First-principles data

## CaPd2SiAs (I4mm)
r²SCAN results
formation energy: -0.9 eV per atom

## Sc6Al2NO (Fm-3m)
WC results
formation energy: -1.4 eV per atom

## BaAgGa intermetallic (P4/nmm)
WC results
formation energy: -0.4 eV per atom

## BaVO2 (R-3m)
LDA results
remark: not the ground state; doubtful
formation energy: -2.2 eV per atom

## Ba3SrSn2S8 (C2)
rev-vdW-DF2 results
formation energy: -1.6 eV per atom

## MgSF (C2/m)
PBEsol results
formation energy: -2.1 eV per atom

## PdCuPO (P4/nmm)
MACE-MPA-0 (machine-learned potential) results
formation energy: -0.4 eV per atom

## Sc3NiGa2Al3 (P-62m)
PET-OMat-S (machine-learned potential) results
formation energy: -0.7 eV per atom

## Co6ZnGaPb4 intermetallic (P6/mmm)
LDA results
remark: doubtful: it includes the strain energy of another functional's geometry
formation energy: 0.3 eV per atom

## Sr3Bi2Se6 (strontium bismuth selenide) (R-3m)
r2SCAN+D3(BJ)-ATM results
formation energy: -1.5 eV per atom

## TaZrSi4 (tantalum zirconium silicide) (Cm)
WC results
remark: doubtful: it includes the strain energy of another functional's geometry
formation energy: -0.2 eV per atom

## ScMnPt2 intermetallic (I4/mmm)
PBEsol results
formation energy: -0.8 eV per atom

## Mg2PbI6 (magnesium lead iodide) (C2/m)
rVV10 results
formation energy: -1.3 eV per atom

## KPbSb (P4/nmm)
LDA results
formation energy: -0.3 eV per atom

## InAlGa2O6 (indium aluminum gallium oxide) (Cm)
r2SCAN+rVV10 results
formation energy: -2.3 eV per atom

## FrCsAgGaCl6 (F-43m)
r²SCAN results
formation energy: -1.6 eV per atom